Simulation summary

* LiAlSnSiN4 (I-4): the RPA on the rivals' mixture (on r2SCAN's orbitals) ΔE_RPA relative to the competing phase mixture 22 meV atom⁻¹
* V3Ru2Au2 (I4/mmm): the RPA on the rivals' mixture (on r2SCAN's orbitals) ΔE_RPA relative to the competing phase mixture 91 meV atom⁻¹
* ZnBe3O4 (I-42m): the RPA on the rivals' mixture (on r2SCAN's orbitals) ΔE_RPA relative to the competing phase mixture 90 meV atom⁻¹
* PdGe2 (Pnnm): the RPA on the rivals' mixture (on r2SCAN's orbitals) ΔE_RPA relative to the competing phase mixture 113 meV atom⁻¹
* TaNi4Pb (P4/nmm): the RPA on the rivals' mixture (on r2SCAN's orbitals) ΔE_RPA relative to the competing phase mixture 52 meV atom⁻¹
* CoGe2 (Cmce): the RPA on the rivals' mixture (on r2SCAN's orbitals) ΔE_RPA relative to the competing phase mixture 13 meV atom⁻¹
* MgHfO3 (R3c): the RPA on the rivals' mixture (on r2SCAN's orbitals) ΔE_RPA relative to the competing phase mixture 36 meV atom⁻¹
* ordered Sn0.5Ge0.5Te (R3m): the RPA on the rivals' mixture (on r2SCAN's orbitals) ΔE_RPA relative to the competing phase mixture 28 meV atom⁻¹
* Sr2ScW2N6 (I4/mmm): the RPA on the rivals' mixture (on r2SCAN's orbitals) ΔE_RPA relative to the competing phase mixture 62 meV atom⁻¹
* KSc4Zr3N8 (R-3m): the RPA on the rivals' mixture (on r2SCAN's orbitals) ΔE_RPA relative to the competing phase mixture -3 meV atom⁻¹
* Li2ScHfN3 (P21/m): the RPA on the rivals' mixture (on r2SCAN's orbitals) ΔE_RPA relative to the competing phase mixture 7 meV atom⁻¹